1. wurtzite Zn0.67Mg0.33O(0001) thin-film capacitor with its top and bottom Pt(111) electrodes shorted together, single-domain ordered-alloy slab with 8 cation planes, minority cations forming zigzag chains, fcc platinum strained to fit the slab, atomically abrupt interfaces: PBEsol on r²SCAN+rVV10 geometries (remark: the same calculation in r2SCAN+rVV10 missed its lab check; a band edge may be pinned at the Fermi level; includes any change in the interface's bonding) change in electron Schottky barrier height on polarization reversal (P away from minus toward the electrode) -0.56 eV
2. wurtzite-type AlN with magnesium substituted on 16.7% and hafnium on 16.7% of the cation sites, (0001) epitaxial film, -3% biaxial strain, alloy modeled by one Al32Mg8Hf8N48 SQS: DFT-r2SCAN (remark: the same calculation in r2SCAN+rVV10 missed its lab check) high-frequency relative permittivity ε∞ perpendicular to c 4.74, high-frequency dielectric constant parallel to the c axis 4.97
3. tetragonal (P42/nmc) Hf0.5Zr0.5O2 co-doped with La on 3.12% and Y on 3.12% of the cation sites, with compensating vacancies on 1.56% of the O sites, zero stress, one Hf15Zr15LaYO63 special quasirandom structure (SQS): r²SCAN+rVV10 (remark: the tetragonal cell is distorted, and is tetragonal only on average) cell volume per cation 33.82 Å³
4. gaseous ZrMeF2, name: difluoro(methyl)zirconium: ωB97M-V without VV10//ωB97X-D3(BJ) dipole moment 1.25 D
5. amorphous InGaZnO_x (In/Ga/Zn molar ratio 2/1/1), In atom (bonded to 6 O; 3.80 Å from the defect) at an O vacancy holding one H (charge +1; as H on metal; the missing O was bonded to 1 In and 2 Ga; nearest metals Ga at 1.8 Å, In at 2.0 Å, Ga at 2.7 Å, Zn at 3.2 Å and In at 3.3 Å): HSE06 on r²SCAN geometries (remark: such values missed their lab check, which had only other elements; a learned potential made the glass) C_Q(¹¹⁵In) -113 MHz
6. the gas-phase ion-pair formation e⁻ + CuFCl → CuCl⁺ + F⁻ + e⁻: r²SCAN-D4//ωB97X-D3(BJ) (remark: not checked against measurements; an electronic state is unsure) thermochemical reaction threshold ΔE(0 K) 10.35 eV
7. single Co atom on S-deficient freestanding monolayer 1T-ZrS2, one S atom removed from the top surface: HSE06+rVV10 on r²SCAN+rVV10 geometries (remark: the same calculation in r2SCAN+rVV10 missed its lab check) binding energy at the most stable site, relative to the free atom (positive = bound) 3.32 eV, penetration transition-state energy vs. free atom -1.54 eV, most favourable site energy, adatom on the perfect sheet taken as zero -0.29 eV, energy change from an adatom on the pristine sheet to the transition state for crossing the sheet 1.50 eV
8. amorphous InGaZnO_x (In/Ga/Zn molar ratio 2/2/1), In atom (bonded to 6 O; 3.60 Å from the defect) at interstitial H (charge +1; as a hydroxyl; nearest metals In at 2.3 Å, In at 2.6 Å, In at 2.7 Å, In at 2.7 Å and Ga at 3.0 Å): DFT-r2SCAN (remark: not checked against measurements; a learned potential made the glass; includes a lasting rearrangement of the glass; without the cell's charged background, about 0.2 eV higher per unit of positive charge; with the core hole its sign may differ) initial-state In 1s core-level shift (CLS) from the mean In binding energy in the defect-free film -0.16 eV, In 1s BE shift (initial state only, same atom, defective minus pristine) -0.01 eV